Calculated properties

| formula | system | method | remark | result |
|---|---|---|---|---|
| α-cristobalite SiO2(101) surface with 4.9 single silanol groups per nm² | O atom (in C6H17N2OZr; bonded to H and Zr; accepting an H bond from O) of the adsorbed product of the step O-Zr(NEtMe)3* + H2O → O-Zr(NEtMe)2(OH)* + HNEtMe (earlier: Zr(NEtMe)4 binds at O-H and loses NEtMe as HNEtMe), adsorbed at a surface density of 0.61 × 10¹⁴ per cm² | HSE06 ΔSCF on r2SCAN+rVV10 geometries | its lab check passed, but had no case like this; the product may have lower forms | core-level O 1s binding energy (from the vacuum level of the adsorbate-free surface, calibrated to one measured line) 536.97 eV; core-level O 1s binding-energy shift (relative to the substrate's own line) -0.98 eV |
| hydroxylated monoclinic HfO2(-111), with 2.3 terminal OH and 2.3 bridging OH per nm² | surface O atom (bonded to H and Hf, and to Ru of the adsorbate; accepting an H bond from O; 0.1 Å above the adsorbate-free surface's top heavy atom) beside intact adsorbed RuO4, coverage 0.76 per nm² | r2SCAN ΔSCF on r2SCAN+rVV10 geometries | its lab check passed, but had no case like this | core-level O 1s binding energy (from the vacuum level of the adsorbate-free surface, calibrated to one measured line) 536.63 eV; core-level O 1s binding-energy shift (relative to the substrate's own line) 1.43 eV; initial-state part of the O 1s shift (relative to the substrate's own line) 0.48 eV; final-state (screening) part of the O 1s shift (relative to the substrate's own line) 0.95 eV |
| amorphous InGaZnO4 surface with OH at an areal density of 6.9 nm⁻² | surface O atom (bonded to Zn and Ga, and to B of the adsorbate; 0.5 Å below the adsorbate-free surface's top heavy atom) beside reacted B2H6 (split into B2H5 (on O) and H (on Ga)), adsorbed at a surface density of 0.86 × 10¹⁴ per cm² | PBEsol ΔSCF on r2SCAN+rVV10 geometries | its lab check passed, but had no case like this; one small patch, and a learned potential made the glass; the surface is metastable, as it has a lower form; other products may be lower | core-level O 1s binding energy (from the vacuum level of the adsorbate-free surface, calibrated to one measured line) 536.55 eV; core-level O 1s binding-energy shift (relative to the substrate's own line) 1.90 eV |
| amorphous Al2O3 with 7.2 F per nm² | surface O atom (bonded to 2 Al, and to B of the adsorbate; 2.0 Å below the adsorbate-free surface's top heavy atom) beside intact adsorbed BF3, coverage 0.90 per nm² | HSE06 ΔSCF on r2SCAN+rVV10 geometries | its lab check passed, but had no case like this; one small patch, and a learned potential made the glass; the surface is metastable, as it has a lower form; a bond of the surface opens | core-level O 1s binding energy (from the vacuum level of the adsorbate-free surface, calibrated to one measured line) 538.52 eV; core-level O 1s binding-energy shift (relative to the substrate's own line) 0.80 eV |
| pristine NiAl(110) | O atom (bonded to 2 Al and Ni of the surface; one of 2 alike) of reacted O2 (split into 2 × O (on Al and Ni)), adsorbed at a surface density of 1.08 × 10¹⁴ per cm² | r2SCAN ΔSCF on r2SCAN+rVV10 geometries | its lab check passed, but had no case like this; other products may be lower | core-level O 1s binding energy (from the Fermi level, calibrated to one measured line) 529.71 eV |
| Ti3AlC(001)/monoclinic HfO2(001)/Ti3AlC(001) | O atom (bonded to 3 Hf at 2.06 to 2.11 Å; 4.9 Å into the monoclinic HfO2(001) from the electrode's outer plane) in a stack | PBEsol ΔSCF on r2SCAN geometries | atoms' shifts narrowly missed their lab check; one small model of the interface; the stack's own moments are left out; the oxide's binding energies are probably too high | core-level O 1s binding energy (from the Fermi level, calibrated to one measured line) 531.73 eV |
| hydroxylated (001) surface of anatase TiO2 with 4.7 terminal OH groups per nm² | surface O atom (bonded to Ti, and to Ti of the adsorbate; 0.2 Å below the adsorbate-free surface's top heavy atom) beside the adsorbed product of the step O-H* + Ti(OiPr)4 → O-Ti(OiPr)3* + iPrOH, adsorbed at a surface density of 0.78 × 10¹⁴ per cm² | PBEsol ΔSCF on r2SCAN+rVV10 geometries | its lab check passed, but had no case like this; the real surface's full reconstruction is left out; the product may have lower forms | core-level O 1s binding energy (from the vacuum level of the adsorbate-free surface, calibrated to one measured line) 535.33 eV; core-level O 1s binding-energy shift (relative to the substrate's own line) -0.35 eV |
| gaseous diethyl ether (Et2O) | O atom (bonded to 2 C), molecule in vacuo | r2SCAN ΔSCF on r2SCAN+rVV10 geometries | - | core-level O 1s binding energy (from the vacuum level, calibrated to one measured line) 538.06 eV; core-level O 1s binding-energy shift (relative to O bonded to 2 H in gaseous H2O) -1.84 eV; initial-state part of the O 1s shift (relative to O bonded to 2 H in gaseous H2O) -0.16 eV; final-state (screening) part of the O 1s shift (relative to O bonded to 2 H in gaseous H2O) -1.68 eV |
| AlN(10-10) fully covered with Al-NH2 and N-H groups (one NH2 per top Al, one H per top N) | O atom (in C3H9AlNO; bonded to C and Al; accepting 2 H bonds from N) of the adsorbed product of the step N-AlMe(OiPr)* + NH3 → N-Al(NH2)(OiPr)* + CH4 (earlier: AlMe2(OiPr) monomer binds at N-H and loses Me as CH4), adsorbed at a surface density of 1.08 × 10¹⁴ per cm² | HSE06 ΔSCF on r2SCAN+rVV10 geometries | its lab check passed, but had no case like this; the product may have lower forms | core-level O 1s binding energy (from the vacuum level of the adsorbate-free surface, calibrated to one measured line) 535.33 eV |